When rutile TiO2 ((110) film clamped to the lattice of MoO2, space group Imma) is calculated with r2SCAN+rVV10 (remark: not checked against measurements), the O contribution to the valence band maximum is 0.93, the Ti contribution to the valence band maximum is 0.07, the CBM Ti fraction is 0.93 and the CBM O fraction is 0.07.

We ran r2SCAN+rVV10 on Ba-substituted perovskite SrTiO3 (4 Ba on Sr sites per 8 formula units) (one quasi-random cell, (001) film at +1% biaxial strain, space group Ama2) (remark: not checked against measurements; for one orientation of the dopants) and found that its O contribution to the valence band maximum is 0.99, its CBM Ti fraction is 0.93 and its CBM O fraction is 0.05.